* trigonal palladium ditelluride (PdTe₂) (P3̄m1): r2SCAN root-mean-square Fermi velocity 7.94 10⁵ m/s, mean plasma frequency within the layers in r2SCAN 5.89 eV
* rhombohedral Mo₆NaS₂Se₆ (R3̄): r2SCAN root-mean-square Fermi velocity 1.41 10⁵ m/s, ratio of the highest to the lowest plasma frequency 1.11
* rhombohedral Co₃Ni₁₇P₆V₃ (R3m): r2SCAN root-mean-square Fermi velocity 0.98 10⁵ m/s
* D024 Ni₃Ti: r2SCAN root-mean-square Fermi velocity 3.12 10⁵ m/s
* tetragonal BaNi₂P₂ (I4/mmm): r2SCAN root-mean-square Fermi velocity 5.16 10⁵ m/s, ratio of the middle to the lowest plasma frequency 1.8
* tetragonal CsMnTe₂ (I4̄m2): r2SCAN root-mean-square Fermi velocity 3.79 10⁵ m/s, excess of the majority spin's squared plasma frequency over the minority's 3.8 eV²
* tetragonal BiHfMg (I4/mmm): r2SCAN root-mean-square Fermi velocity 6.73 10⁵ m/s, ratio of the middle to the lowest plasma frequency 4.7
* monoclinic Ni₂P₂ScTi (P2₁/m): r2SCAN root-mean-square Fermi velocity 2.11 10⁵ m/s
* BaHf4Se8 (R-3m): r2SCAN root-mean-square Fermi velocity 5.22 10⁵ m/s, ratio of the middle to the lowest plasma frequency 4.9
* tetragonal HMn₃Pt (P4̄m2): r2SCAN root-mean-square Fermi velocity 3.38 10⁵ m/s
* ScNiP (Pnma): r2SCAN root-mean-square Fermi velocity 2.72 10⁵ m/s
* orthorhombic Ge₃Ru₂Y₃ (Cmcm): r2SCAN root-mean-square Fermi velocity 3.02 10⁵ m/s